Simulation summary

When CuBF4 [P2_1/c] is calculated with r²SCAN shifted to the HSE06 gap, the n_∞ is 1.50, the ion-clamped dielectric constant is 2.25, the index of refraction at 589 nm is 1.53, the static electronic birefringence is 0.136, the refractive-index anisotropy at 589 nm is 0.180 and the Abbe's number is 21.
When Mn2PO4Cl [Pna2_1] is calculated with r²SCAN+U shifted to the HSE06 gap, the n_∞ is 1.73, the ion-clamped dielectric constant is 3.00, the index of refraction at 589 nm is 1.75, the static electronic birefringence is 0.016, the refractive-index anisotropy at 589 nm is 0.018 and the Abbe's number is 50.
We ran r²SCAN shifted to the HSE06 gap on BiNiLa [F-43m] and found that its n_∞ is 4.17, its ion-clamped dielectric constant is 17.4, its index of refraction at 589 nm is 4.61, its direct absorption edge (α = 1 μm⁻¹) is 1.42 eV, its calculated absorption onset relative to the band gap is 0.87 eV and its direct absorption edge (α = 10 μm⁻¹) is 1.62 eV.
When Al2BeSe4 [I-4] is calculated with r²SCAN shifted to the HSE06 gap, the n_∞ is 2.36, the ion-clamped dielectric constant is 5.59, the index of refraction at 589 nm is 2.47, the static electronic birefringence is 0.002, the refractive-index anisotropy at 589 nm is 0.000 and the Abbe's number is 18.
When Ag3LiO2 [Ibam] is calculated with r²SCAN shifted to the HSE06 gap, the n_∞ is 2.51, the ion-clamped dielectric constant is 6.29, the index of refraction at 589 nm is 2.74, the static electronic birefringence is 0.061, the refractive-index anisotropy at 589 nm is 0.101 and the direct absorption edge (α = 1 μm⁻¹) is 2.41 eV.
We ran r²SCAN+rVV10 shifted to the HSE06 gap on C12H12FNO3 [P-1] and found that its n_∞ is 1.81, its ion-clamped dielectric constant is 3.28, its index of refraction at 589 nm is 1.91, its static electronic birefringence is 0.580, its refractive-index anisotropy at 589 nm is 0.749 and its direct absorption edge (α = 1 μm⁻¹) is 3.21 eV.
When Cs3Pr2NdSe6 [C2/m] is calculated with r²SCAN+rVV10 shifted to the HSE06 gap, the n_∞ is 2.28, the ion-clamped dielectric constant is 5.22, the index of refraction at 589 nm is 2.45, the static electronic birefringence is 0.094, the refractive-index anisotropy at 589 nm is 0.135 and the Abbe's number is 9.2.
We ran r²SCAN shifted to the HSE06 gap on La3SbO7 [Cmcm] and found that its n_∞ is 1.97, its ion-clamped dielectric constant is 3.88, its index of refraction at 589 nm is 2.00, its static electronic birefringence is 0.016, its refractive-index anisotropy at 589 nm is 0.018 and its Abbe's number is 40.
We ran r²SCAN+U shifted to the HSE06 gap on VRaSi2O7 [I4/mmm] and found that its n_∞ is 1.75, its ion-clamped dielectric constant is 3.08, its index of refraction at 589 nm is 1.77, its static electronic birefringence is 0.114, its refractive-index anisotropy at 589 nm is 0.122 and its Abbe's number is 54.
We ran r²SCAN shifted to the HSE06 gap on Nb2BaK2O7 [I4/mmm] and found that its n_∞ is 2.05, its ion-clamped dielectric constant is 4.20, its index of refraction at 589 nm is 2.11, its static electronic birefringence is 0.040, its refractive-index anisotropy at 589 nm is 0.035 and its Abbe's number is 23.
We ran r²SCAN shifted to the HSE06 gap on SrScH5 [C2/c] and found that its n_∞ is 2.04, its ion-clamped dielectric constant is 4.15, its index of refraction at 589 nm is 2.12, its static electronic birefringence is 0.057, its refractive-index anisotropy at 589 nm is 0.069 and its Abbe's number is 17.
We ran r²SCAN shifted to the HSE06 gap on Bi2YbS4 [Pnma] and found that its n_∞ is 3.70, its ion-clamped dielectric constant is 13.7, its index of refraction at 589 nm is 2.82, its static electronic birefringence is 0.359, its refractive-index anisotropy at 589 nm is 0.117 and its direct absorption edge (α = 1 μm⁻¹) is 1.20 eV.
We ran r²SCAN+rVV10 shifted to the HSE06 gap on NpNa2GeTe4 [P2/m] and found that its n_∞ is 3.24, its ion-clamped dielectric constant is 10.5, its index of refraction at 589 nm is 3.60, its static electronic birefringence is 0.588, its refractive-index anisotropy at 589 nm is 0.776 and its direct absorption edge (α = 1 μm⁻¹) is 0.87 eV.
We ran r²SCAN+rVV10 shifted to the HSE06 gap on U2O3Br4 [C2/m] and found that its n_∞ is 1.96, its ion-clamped dielectric constant is 3.83, its index of refraction at 589 nm is 2.03, its static electronic birefringence is 0.167, its refractive-index anisotropy at 589 nm is 0.212 and its Abbe's number is 17.
We ran r²SCAN+U+rVV10 shifted to the HSE06 gap on Re2VO9 [Cmc2_1] and found that its n_∞ is 2.04, its ion-clamped dielectric constant is 4.18, its index of refraction at 589 nm is 2.12, its static electronic birefringence is 0.034, its refractive-index anisotropy at 589 nm is 0.028 and its Abbe's number is 17.
We ran r²SCAN+rVV10 shifted to the HSE06 gap on PdBa2Cl6 [P2_1/c] and found that its n_∞ is 1.87, its ion-clamped dielectric constant is 3.48, its index of refraction at 589 nm is 1.93, its static electronic birefringence is 0.070, its refractive-index anisotropy at 589 nm is 0.072 and its Abbe's number is 17.
We ran r²SCAN shifted to the HSE06 gap on cerussite (PbCO3) and found that its n_∞ is 1.96, its ion-clamped dielectric constant is 3.86, its index of refraction at 589 nm is 2.01, its static electronic birefringence is 0.234, its refractive-index anisotropy at 589 nm is 0.257 and its Abbe's number is 31. As measured, PbCO3 (Pnma) has a refractive index of 1.98 (aragonite type, average over the principal directions) and a size of the birefringence of 0.274 (cerussite, single crystal, natural gem mineral).
When Cs4ICl3 [Cmmm] is calculated with r²SCAN+rVV10 shifted to the HSE06 gap, the n_∞ is 1.62, the ion-clamped dielectric constant is 2.62, the index of refraction at 589 nm is 1.64, the static electronic birefringence is 0.003, the refractive-index anisotropy at 589 nm is 0.003 and the Abbe's number is 38.
We ran r²SCAN+rVV10 shifted to the HSE06 gap on C20H22Br2I2N8O4S2 [P-1] and found that its n_∞ is 1.90, its ion-clamped dielectric constant is 3.63, its index of refraction at 589 nm is 2.00, its static electronic birefringence is 0.428, its refractive-index anisotropy at 589 nm is 0.575 and its Abbe's number is 11.
We ran r²SCAN shifted to the HSE06 gap on Ho3NdLi4Se8 [R-3m] and found that its n_∞ is 2.48, its ion-clamped dielectric constant is 6.16, its index of refraction at 589 nm is 2.66, its static electronic birefringence is 0.112, its refractive-index anisotropy at 589 nm is 0.154 and its direct absorption edge (α = 1 μm⁻¹) is 3.34 eV.
We ran r²SCAN shifted to the HSE06 gap with spin–orbit coupling on BiRb3Cl6 [P2_1/c] and found that its n_∞ is 1.76, its ion-clamped dielectric constant is 3.09, its index of refraction at 589 nm is 1.81, its static electronic birefringence is 0.009, its refractive-index anisotropy at 589 nm is 0.011 and its Abbe's number is 18.
We ran r²SCAN+rVV10 shifted to the HSE06 gap on C26H32N2O8 [P-1] and found that its n_∞ is 1.68, its ion-clamped dielectric constant is 2.81, its index of refraction at 589 nm is 1.70, its static electronic birefringence is 0.151, its refractive-index anisotropy at 589 nm is 0.172 and its Abbe's number is 36.
When V2O3F2 [P-1] is calculated with r²SCAN+U shifted to the HSE06 gap, the n_∞ is 2.28, the ion-clamped dielectric constant is 5.18, the index of refraction at 589 nm is 2.52, the static electronic birefringence is 0.298, the refractive-index anisotropy at 589 nm is 0.399 and the direct absorption edge (α = 1 μm⁻¹) is 2.31 eV.
We ran r²SCAN+rVV10 shifted to the HSE06 gap on C12H12Cu2N2O10 [P-1] and found that its n_∞ is 1.95, its ion-clamped dielectric constant is 3.82, its index of refraction at 589 nm is 2.10, its static electronic birefringence is 0.693, its refractive-index anisotropy at 589 nm is 0.911 and its direct absorption edge (α = 1 μm⁻¹) is 2.94 eV.
When AlSiSe3 [P-31m] is calculated with r²SCAN+rVV10 shifted to the HSE06 gap, the n_∞ is 2.69, the ion-clamped dielectric constant is 7.24, the index of refraction at 589 nm is 2.89, the static electronic birefringence is 0.386, the refractive-index anisotropy at 589 nm is 0.488 and the direct absorption edge (α = 1 μm⁻¹) is 2.99 eV.
When GaGeAsS [P3m1] is calculated with r²SCAN+rVV10 shifted to the HSE06 gap, the n_∞ is 2.95, the ion-clamped dielectric constant is 8.70, the index of refraction at 589 nm is 3.31, the static electronic birefringence is 0.125, the refractive-index anisotropy at 589 nm is 0.166 and the direct absorption edge (α = 1 μm⁻¹) is 1.67 eV.
We ran r²SCAN+rVV10 shifted to the HSE06 gap on NbTlOBr4 [C2] and found that its n_∞ is 2.36, its ion-clamped dielectric constant is 5.59, its index of refraction at 589 nm is 2.78, its static electronic birefringence is 0.298, its refractive-index anisotropy at 589 nm is 0.857 and its direct absorption edge (α = 1 μm⁻¹) is 2.13 eV.
We ran r²SCAN shifted to the HSE06 gap on SrLuCuSe2S [Cmcm] and found that its n_∞ is 2.53, its ion-clamped dielectric constant is 6.39, its index of refraction at 589 nm is 2.69, its static electronic birefringence is 0.058, its refractive-index anisotropy at 589 nm is 0.067 and its direct absorption edge (α = 1 μm⁻¹) is 2.81 eV.
We ran r²SCAN shifted to the HSE06 gap on Sn2Pd2TiZr [Pm] and found that its n_∞ is 4.45, its ion-clamped dielectric constant is 19.8, its index of refraction at 589 nm is 5.01, its static electronic birefringence is 0.015, its refractive-index anisotropy at 589 nm is 0.168 and its direct absorption edge (α = 1 μm⁻¹) is 1.35 eV.
We ran r²SCAN+rVV10 shifted to the HSE06 gap on Ba2LaInSe5 [Cmc21] and found that its n_∞ is 2.48, its ion-clamped dielectric constant is 6.15, its index of refraction at 589 nm is 2.76, its static electronic birefringence is 0.073, its refractive-index anisotropy at 589 nm is 0.159 and its direct absorption edge (α = 1 μm⁻¹) is 2.06 eV.
We ran r²SCAN+rVV10 shifted to the HSE06 gap on SnZrS3 [P2_1/m] and found that its n_∞ is 3.25, its ion-clamped dielectric constant is 10.6, its index of refraction at 589 nm is 4.05, its static electronic birefringence is 0.806, its refractive-index anisotropy at 589 nm is 2.276 and its direct absorption edge (α = 1 μm⁻¹) is 0.84 eV.
When K6O2BrCl [Cmmm] is calculated with r²SCAN+rVV10 shifted to the HSE06 gap, the n_∞ is 1.62, the ion-clamped dielectric constant is 2.63, the index of refraction at 589 nm is 1.69, the static electronic birefringence is 0.005, the refractive-index anisotropy at 589 nm is 0.006 and the direct absorption edge (α = 1 μm⁻¹) is 2.38 eV.